First-principles data

formula & symmetry & method & result \\
\hline
Mg5IrAu2 & Pbam & r²SCAN & first-neighbor distance r(Mg–Ir) 2.67 angstrom; first-neighbor distance r(Mg–Au) 2.79 angstrom \\
Ca5Al & Cmmm & r²SCAN & electronic density of states at the Fermi level N(E$_{F}$) 0.75 per eV per atom \\